Simulation summary

* tetragonal MgPd₂Ga (P4/mmm, No. 123), Zn(Ga) center, 1/8 substitution: DFT-HSE06 ΔE_sub 0.20 eV
* orthorhombic YCuPbS₃ (Pnma, No. 62), Bi(Pb) center, 1/8 substitution: vdW-DF-cx (remark: doubtful: it includes the strain energy of another functional's geometry) ΔE_sub 1.74 eV
* Ag2HgSiS4 (Pmn21), Ga substituting for Hg, 1 in 4: DFT-r2SCAN ΔE_sub -0.24 eV
* InS (Pnnm), Ca substituting for In, 1 in 16: MACE-MPA-0 (machine-learned potential) (remark: doubtful: it relaxed to a cell whose proportions differ from the given one's by over 8%) ΔE_sub -1.64 eV
* triclinic Pb₅SnSSe₅ (P1, No. 1), Bi(Pb) center (site 4 of 5), 1/15 substitution: DFT-PBEsol (remark: doubtful) ΔE_sub 0.53 eV
* monoclinic ordered In₀.₅Ga₀.₁₂₅Al₀.₃₇₅P (Cm, No. 8), Ge(Al) center (site 2 of 2), 1/6 substitution: r²SCAN+SOC (remark: doubtful: it includes the strain energy of another functional's geometry) ΔE_sub 2.36 eV
* A15 Nb3Si (Pm-3n), Mg substituting for Si, 1 in 8: DFT-HSE06 ΔE_sub 2.78 eV
* monoclinic Cd₅ZnS₃Te₃ (Cm, No. 8), Ga(Cd) center (site 2 of 5), 1/15 substitution: PET-OMat-S (machine-learned potential) ΔE_sub 0.68 eV
* tetragonal ZrS (P4/nmm, No. 129), Ag(Zr) center, 1/16 substitution: DFT-r2SCAN ΔE_sub 2.23 eV
* monoclinic V₁₁Ru (C2/m, No. 12), Mn(V) center (site 1 of 5), 1/22 substitution: SevenNet-l3i5 (machine-learned potential) ΔE_sub -0.22 eV
* tetragonal CaZrV₂O₈ (I-4m2, No. 119), W(V) center (site 1 of 2), 1/6 substitution: vdW-DF (remark: doubtful: it includes the strain energy of another functional's geometry) ΔE_sub 2.21 eV
* Mo5B2P (Fmmm), Ga substituting for B, 1 in 8: r²SCAN-L (remark: doubtful: it includes the strain energy of another functional's geometry) ΔE_sub 2.22 eV
* triclinic InGa₆P₇ (P1, No. 1), Zn(Ga) center (site 2 of 3), 1/12 substitution: DFT-HSE06 (remark: doubtful: it includes the strain energy of another functional's geometry) ΔE_sub 1.37 eV
* HfCuAl2 (P4/mmm), V substituting for Hf, 1 in 8: PET-OMat-S (machine-learned potential) ΔE_sub 0.68 eV
* tetragonal FePt₃ (P4/mmm, No. 123), Ir(Pt) center (site 2 of 2), 1/24 substitution: mBEEF (remark: doubtful: it includes the strain energy of another functional's geometry) ΔE_sub 0.53 eV
* ScZr3O (Pm-3m), Ti substituting for Sc, 1 in 8: DFT (LDA) (remark: doubtful: it includes the strain energy of another functional's geometry) ΔE_sub 0.07 eV